Simulation summary

1. ordered Ga0.75Al0.25Sb (P-43m, cubic): r2SCAN+rVV10 rms vibrational amplitude of gallium along a single axis at T = 298 K 0.107 angstrom, rms vibrational amplitude of aluminum along a single axis at T = 298 K 0.105 angstrom, rms vibrational amplitude of antimony along a single axis at T = 298 K 0.098 angstrom